First-principles data

crystal, symmetry, method, energy width ΔE of the hyperbolic window [eV], "mean ε2 over 800–2500 nm (interband only, no Drude term)"
AgNb2S4, "P3m1, no. 156", r2SCAN+rVV10, 0.42, 1.6